* a single Ru adatom on monolayer WS2 under 3% of biaxial tension: transition-state theory on HSE06//r2SCAN+rVV10 with r2SCAN+rVV10's prefactor (remark: the same calculation in r2SCAN+rVV10 missed its lab check on barriers) site-to-site jump frequency per path along the easiest direction at 25 °C 0.00019 s⁻¹, site-to-site jump frequency per path along the easiest direction at 100 °C 0.39 s⁻¹, site-to-site jump frequency per path along the easiest direction at 250 °C 2400 s⁻¹, site-to-site jump frequency per path along the easiest direction at 400 °C 300000 s⁻¹
* Si-I, Cr interstitial next to a substitutional In impurity, charge 0, spin 5/2, about C3v symmetry, nucleus: In with 4 Si at 2.45 to 2.60 Å and 1 Cr at 2.64 Å, part of the defect, 2.64 Å from the atom with the most spin: DD-PBE0 on HSE06 geometries N↑ − N↓ in the atom's Voronoi cell 0.063 electrons
* amorphous SiO2 sandwiched between Mo(110) electrodes with 1.8 additional O atoms/nm², added B atom (bonded to 2 O at 1.39 to 1.40 Å and 3 Mo at 2.27 to 2.67 Å; 1.7 Å into the amorphous SiO2 from the electrode's outer plane) at interstitial B (1.7 Å into the amorphous SiO2 from the electrode's outer plane) in a stack: LAK ΔSCF on r2SCAN geometries (remark: atoms' shifts narrowly missed their lab check; one small model of the interface; the stack has a lower, rebuilt form; includes a wider rearrangement of the stack; the oxide's binding energies are probably too high) B 1s core-electron binding energy (CEBE) from the Fermi level, with one-line calibration to experiment 190.65 eV
* β-Si3N4(0001) surface with 6.0 NH2/nm² and 6.0 NH/nm², reaction Al-N-H* + Si2Cl6 → Al-N-Si(SiCl3)Cl2* + HCl (next cycle's ligand exchange; following N-H* + AlMe3 → N-AlMe2* + CH4 and then N-AlMe2* + NH3 → N-AlMe(NH2)* + CH4 and then N-AlMe(NH2)* + NH3 → N-Al(NH2)2* + CH4; the grafted Al is bonded to one N and two NH2 of the surface; SiCl3 = trichlorosilyl), 1.50 nm² supercell: HSE06-D3(BJ)//r2SCAN+rVV10 calculated E_LUMO − E_HOMO of the thin slab before the step (surface states counted) 4.17 eV, E_HOMO − E_vac of the slab before the reaction step -5.02 eV, E_LUMO − E_vac of the slab before reaction -0.85 eV, calculated post-reaction bandgap of the thin slab with surface states included and any volatile product desorbed 4.49 eV, slab HOMO energy vs. vacuum after reaction (any gas-phase product removed) -5.85 eV, vacuum-aligned lowest empty level of the slab after reaction and purge of any gaseous product -1.36 eV
* wurtzite GaN, Mn atom occupying a Ga lattice site next to a Ca atom occupying a Ga lattice site, charge +1, spin 1, about Cs symmetry, nucleus: Ca with 4 N at 2.21 to 2.29 Å, part of the defect, 3.18 Å from the atom with the most spin: PBEsol on HSE06 geometries (remark: the isotropic part lacks core polarization) isotropic hyperfine coupling constant a_iso of ⁴³Ca -1.55 MHz, anisotropic ⁴³Ca hyperfine constant b (A∥ = a + 2b) -0.21 MHz
* hydroxylated monoclinic ZrO2(-111) surface (4.5 bridging OH/nm²), N atom (in C16H41HfN4; bonded to 2 C and Hf; N-C 1.45 to 1.46 Å, N-Hf 2.06 Å; one of 2 alike) of reacted Hf(NEt2)4 (turned into C16H41HfN4 (with H from the slab, on O)), coverage 0.56 × 10¹⁴ cm⁻²: HSE06 ΔSCF on r2SCAN+rVV10 geometries (remark: not checked against measurements; other products may be lower) N 1s core-level shift (CLS) vs. N bonded to 2 C and Hf in gas-phase TDEAH -0.70 eV
* AlV2C (P63/mmc), vacancy-mediated Pd diffusion, Al-site substitutional–vacancy pair, vacancy also on the Al site: optB86b-vdW on r2SCAN geometries (remark: the same calculation in r2SCAN missed its lab check) extrinsic diffusion activation energy (fixed vacancy concentration) 0.95 eV
* hafnon (HfSiO4), F atom occupying an O lattice site next to an Al atom occupying a Si lattice site, charge 0, Cs symmetry, atom: the defect's F, with 1 Al, 2 Hf and 2 O as neighbours: DFT-r2SCAN on-site force constant along the stiffest axis (all other atoms fixed) 23.1 eV/Å², middle eigenvalue of the on-site force-constant matrix with all other atoms held fixed 6.21 eV/Å², on-site force constant along the softest direction (all other atoms fixed) 2.83 eV/Å²
* the reaction cyclo[C(O)CCCHCHCH]* → CCCHCHCHCO* on Ir(100): RPBE//rev-vdW-DF2 (remark: not checked against measurements) reaction energy for separately adsorbed reactants and products -0.45 eV
* Si(OEt)4 adsorbed on hydroxylated monoclinic HfO2(001), with 7.6 bridging OH per nm², molecular adsorption, coverage 0.95 nm⁻²: HSE06-D3//r2SCAN+rVV10 (remark: not checked against measurements) binding energy to the surface (negative if bound) -1.94 eV
* CuAu-I Ga0.5Al0.5As, Re atom occupying a Ga lattice site, ordered phase of the alloy: DD-RSH-CAM (remark: spin-orbit coupling matters here, and is left out; less sure for a partly filled d or f shell; a charge may not be stable) double donor level (+2/+1) above Ev 0.12 eV, double donor level (+2/+1) below Ec 1.89 eV
* TiSi2O6 in the amorphous state, one H2O molecule, at one cell's bottleneck, in a ring of 4 Ti, 6 Si and 10 O atoms, centred 2.05 Å from the nearest atom of the undisturbed glass, closest contact H to O 1.82 Å: r2SCAN on r2SCAN+rVV10 geometries (remark: not checked against measurements; a learned potential made the glass; a lower path may be missing) percolation barrier for permeation through the glass, measured from the free gas 0.27 eV, activation energy for diffusion, from the most stable site to the top of the easiest path through the glass 1.17 eV
* bare MgO(100), O atom (bonded to H and C, and to Mg of the surface; donating an H bond to O) of intact adsorbed iPrOH, coverage 0.71 per nm²: HSE06 ΔSCF on r2SCAN+rVV10 geometries (remark: not checked against measurements) ΔBE of O 1s with respect to O bonded to H and C in isolated gas-phase iPrOH -1.39 eV
* the reactant complex of the gas-phase abstraction Al(C2H5)3 + NH2 → Al(C2H4)(C2H5)2 + NH3, doublet: ωB97X-D3(BJ) scissile C–H bond distance 1.10 Å, Mayer bond order of the C–H bond broken in the reaction 0.96, N–H distance (bond formed in the reaction) 3.12 Å, N-H MBO (bond formed on reaction) 0.00
* initially bare 4H-SiC(11-20) after adsorption of 14.9 F per nm², reaction F(g) → F(surface), 1.07 nm² surface cell: RPBE//r2SCAN+rVV10 (remark: r2SCAN+rVV10 missed its lab check on metals; a rebuilt layer, which a real surface needn't reach) mean differential reaction energy over the range from zero to this coverage -4.86 eV
* thermal ALD of Rh on Rh(100) using Rh(CH2CHCH2)3 and N2H4, doses: 10 Pa for 2 s then 100 Pa for 10 s, with 5 s purges: a mean-field microkinetic model on r2SCAN+rVV10//rev-vdW-DF2 (worse than guessing on published processes) (remark: this model missed its lab check; the precursor already loosens a ligand as it lands; the model has no sink for the precursor's carbon, so any that stays limits growth; saturation is unsure, as dense layers rebuild the surface; self-limited growth, with solid C favoured) net Rh GPC at 400 °C 0.34 atoms/nm²